DFT results

Y8Ge3AsTe3 (space group R-3m) by r²SCAN+rVV10 → quadrupole coupling size (As) 7.95 MHz, highest NQR line (As) 3.97 MHz, field gradient Vzz (Te) -3.11 ×10²¹ V/m², field gradient's asymmetry (Te) 0.95